Calculated properties

Q: What does r2SCAN with HSE06 band edges give for Bi replacing Zr (Bi_Zr) in monoclinic ZrO2 [P21/c, No. 14] (remark: a further charge may be stable; this method missed its lab check)?
A: The highest stable charge state is 1 e and the lower end of the stable charge-state range is -1 e.

Q: What does HSE give for Gd replacing Ta (Gd_Ta) in B-Ta2O5 [C2/c, No. 15] (remark: a further charge may be stable)?
A: The highest stable charge state is 0.00 e and the lower end of the stable charge-state range is -2 e.

Task: estimate the r2SCAN with HSE06 band edges result for Na at an interstitial site (Na_i) in alpha-Al2O3 (remark: a lower state may be missing; a further charge may be stable).
Answer: highest stable charge state 1 e and lower end of the stable charge-state range 0.00 e

Task: estimate the HSE result for a substitutional S impurity (S_C) in cubic diamond (C).
Answer: highest stable charge state 2 e and lower end of the stable charge-state range -1 e

Task: estimate the DD-RSH-CAM result for C on Sc's site in cubic Sc2O3 [Ia-3] (on the 24d site with 6 O neighbours at a mean 2.12 Å) (remark: this method missed its lab check).
Answer: highest stable charge state 1 e and lower end of the stable charge-state range -1 e

Task: estimate the dielectric-dependent range-separated hybrid r2SCAN result for a vacancy of Se beside a vacancy of Se in the same plane in free-standing monolayer 1T-SnSe2.
Answer: most positive stable charge state 2 e and lowest accessible stable charge state q -1 e

Task: estimate the HSE result for Co at an interstitial site (Co_i) in YAl3N4 [Cm, No. 8] (atomically ordered alloy) (remark: a lower state may be missing; a further charge may be stable; this method missed its lab check).
Answer: highest stable charge state 3 e

Task: estimate the DD-RSH-CAM result for interstitial Ni in wurtzite BeO [P63mc] (remark: a lower state may be missing; a further charge may be stable; the carriers may be the host's own; a charge may not be stable; this method missed its lab check).
Answer: highest stable charge state 3 e

Q: What does DD-RSH-CAM give for As replacing Te (As_Te) in paratellurite (TeO2) (remark: this method missed its lab check)?
A: The highest stable charge state is 1 e and the lower end of the stable charge-state range is -1 e.

Q: What does DD-RSH-CAM give for Sr replacing Mg (Sr_Mg) in MgO [Fm-3m, No. 225] (remark: a further charge may be stable)?
A: The highest stable charge state is 1 e and the lower end of the stable charge-state range is 0.00 e.

Q: What does HSE give for Sn on In's site in wurtzite InN [P63mc] (remark: a further charge may be stable; this method missed its lab check)?
A: The highest stable charge state is 1 e and the lower end of the stable charge-state range is 0.00 e.

Task: estimate the r2SCAN+rVV10 with HSE06 band edges result for F replacing Se (F_Se) in 2H-MoSe2 (remark: this method missed its lab check).
Answer: highest stable charge state 1 e

Task: estimate the HSE result for B replacing As (B_As) in zinc-blende GaAs [F-43m, No. 216] (remark: a further charge may be stable).
Answer: highest stable charge state 0.00 e and lower end of the stable charge-state range -2 e

Task: estimate the DD-RSH-CAM result for B on Al's site in GaAl7N8 [Cm] (an ordered alloy, on the 4b site with 4 N neighbours at a mean 1.89 Å).
Answer: highest stable charge state 2 e and lower end of the stable charge-state range 0.00 e

Task: estimate the r2SCAN with HSE06 band edges result for Br replacing N (Br_N) in beta-Si3N4 (Wyckoff 2c, CN = 3 (Si), d_avg = 1.73 Å) (remark: a further charge may be stable).
Answer: highest stable charge state 2 e and lower end of the stable charge-state range 0.00 e

Q: What does HSE give for Cr at an interstitial site (Cr_i) in diamond cubic Si [Fd-3m, No. 227] (remark: a lower state may be missing; this method missed its lab check)?
A: The highest stable charge state is 1 e and the lower end of the stable charge-state range is 0.00 e.

Q: What does DD-RSH-CAM give for N on Se's site in wurtzite CdSe [P63mc] (remark: a charge may not be stable; a lower state may be missing; a further charge may be stable; this method missed its lab check)?
A: The highest stable charge state is 3 e.

Q: What does r2SCAN with HSE06 band edges give for Sn on Y's site in rhombohedral YOF [R-3m] (remark: a further charge may be stable; this method missed its lab check)?
A: The highest stable charge state is 1 e and the lower end of the stable charge-state range is -1 e.

Task: estimate the r2SCAN with HSE06 band edges result for Cl at an interstitial site (Cl_i) in Dy2O3 [Ia-3, No. 206] (remark: a lower state may be missing).
Answer: highest stable charge state 1 e

Task: estimate the HSE result for Zn at an interstitial site (Zn_i) in molybdenite (MoS2) [P63/mmc, No. 194] (remark: a further charge may be stable; a lower state may be missing; this method missed its lab check).
Answer: highest stable charge state 2 e and lower end of the stable charge-state range 0.00 e

Q: What does HSE give for P replacing O (P_O) in alpha-quartz GeO2 (remark: a further charge may be stable; not checked against measurements)?
A: The highest stable charge state is 5 e and the lower end of the stable charge-state range is -1 e.

Task: estimate the DD-RSH-CAM result for P replacing N (P_N) in ordered Sc0.125Al0.875N [Cm, No. 8] (chemically ordered alloy, 2a site, 4 Al neighbors, mean bond length 1.94 Å) (remark: a further charge may be stable).
Answer: highest stable charge state 6 e and lower end of the stable charge-state range 0.00 e

Task: estimate the r2SCAN with HSE06 band edges result for W on Zr's site in HfZrO4 [Cmmm] (remark: a further charge may be stable).
Answer: highest stable charge state 2 e and lower end of the stable charge-state range -1 e

Task: estimate the HSE result for Zn on Al's site in YAG (Y3Al5O12) [Ia-3d] (on the 24d site with 4 O neighbours at a mean 1.77 Å) (remark: a charge may not be stable; a further charge may be stable; not checked against measurements).
Answer: highest stable charge state 3 e